First-principles data

At the r²SCAN level, Li4HfTe2I4 [P2/m] shows a density ρ of 5.03 g/cm³, an E_hull (compound itself excluded from the hull) of 89 meV per atom and a cohesive energy of the solid of 3.21 eV atom⁻¹.

According to Boltzmann equation in r2SCAN, Ra2DyBiO6 [Fm-3m] (temperature: 300) has a Tr(κ_L)/3 (r2SCAN, T = 300 K) of 4.1 W/(m K), a worst-direction phonon thermal conductivity k_ph at 300 K (Boltzmann transport, r2SCAN) of 4.10 W/(m K), a r2SCAN Boltzmann-transport lattice thermal conductivity anisotropy (highest/lowest direction) at 300 K of 1.00, a r2SCAN average phonon linewidth-to-frequency ratio at 300 K of 2.7 % and a wave-like tunneling fraction of the lattice thermal conductivity at 300 K from the Boltzmann transport equation with r2SCAN of 7 %.

According to PBEsol, inverse perovskite Ti3InN has a minimum plasma frequency over all directions of 1.55 eV, a largest principal plasma frequency of 1.55 eV, a root-mean-square band velocity at E_F of 1.23 10⁵ m/s, an electron mean free path–resistivity product λρ_0 of 26.7 10⁻¹⁶ Ω m², a resistivity × electron MFP, best axis of 26.7 10⁻¹⁶ Ω m² and a ρ_0λ along the worst transport axis of 26.7 10⁻¹⁶ Ω m².

According to r2SCAN+D4, averaged at 300 K, HgSb2S4 [C2/m] has an avg. m_h* of 0.61 m₀.

According to r²SCAN, Li2Mg2In [R3m] has a solar absorptivity of a planar surface of 32 %, a localised surface plasmon Q factor (−ε_1/ε_2) for 250 nm light of 2.91, a reflectance R at λ = 250 nm of 78 % and a visible light transmission (VLT) at 10 nm film thickness of 17 %.

According to HSE06, Cs2K2TiO4 [I-42m] has a computed band gap of 4.27 eV.

According to PBEsol, SrLaPt2Sb2 [P-6m2] has a total magnetic moment per atom of 0.00 μB per atom.

According to r²SCAN, CsAsF4 (cesium tetrafluoroarsenate(III)) [P21] has a ΔE_f of -2.57 eV atom⁻¹.

At the phonons alone in PBEsol, at 300 K level, Ni2Zn3 [P4/m] shows an electron λ_mfp(300 K) of 14.6 nm.

At the r²SCAN level, elpasolite Rb2NaLuF6 shows a total magnetic moment per atom of 0.00 μB per atom.

At the r²SCAN level, SrSnS2 [Fd-3m] shows a largest principal effective mass of holes of 0.71 m₀, a vertical energy spacing from the valence band edge to the next band below of 0.32 eV, a closest approach in energy of the next band to the lowest conduction band in the vicinity of the CBM of 0.49 eV, a smallest energy separation to the next band among states near the valence band maximum of 0.23 eV and a heaviest directional mass among electrons and holes of 0.71 m₀.

According to HSE06, TlPbSeCl [P4/mmm] has a computed smallest direct band-gap energy E_g,dir of 0.45 eV and a computed fundamental gap including spin–orbit effects of 0.00 eV.

According to r²SCAN, TiSnO4 [P21212] has a density ρ of 5.78 g/cm³ and a cohesive energy of the solid of 5.77 eV atom⁻¹.

According to HSE06, SrGa2Se4 (strontium selenogallate) [P4/nbm] has a computed band gap of 2.67 eV.

At the vdW-DF-cx level, YScSe2I2 [P21/m] shows a ΔE_f of -1.62 eV atom⁻¹.

According to PBEsol, for the best-conducting or the mean polarisation, BaAcTe2 [P63/mmc] (wavelength: 633, thickness: 200) has a lowest plasmon energy (best-conducting or mean polarization) of 10.49 eV.

At the r²SCAN level, HfTaC2 [R-3m] shows a cell volume per atom of 11.7 Å³ per atom.

At the r2SCAN+rVV10 level, NiTaTe5 [Cmcm] shows a density ρ of 7.80 g/cm³, an E_hull (compound itself excluded from the hull) of -21 meV per atom, a cohesive energy of the solid of 4.01 eV atom⁻¹ and a DOS at E_F of 0.27 per eV per atom.

According to r²SCAN, KAsF6 (potassium hexafluoroarsenate) [F-43m] has a density ρ of 2.79 g/cm³, an E_hull (compound itself excluded from the hull) of 30 meV per atom and a cohesive energy of the solid of 3.74 eV atom⁻¹.

According to r2SCAN+rVV10, chalcopyrite copper iron sulfide has a total magnetic moment per atom of 0.00 μB per atom.

At the r2SCAN+rVV10 level, NbI5Cl6 [P-1] shows a total magnetic moment per atom of 0.00 μB per atom.

According to r²SCAN, Zr11TiO24 [P1] has a computed band gap of 3.42 eV.

According to r²SCAN, K4HgAs2 [R-3m] has a smallest direct gap of the r2SCAN band structure underlying the model of 1.21 eV.

At the r²SCAN level, InZrS2 [P63/mmc] shows a ΔE_f of -1.29 eV atom⁻¹.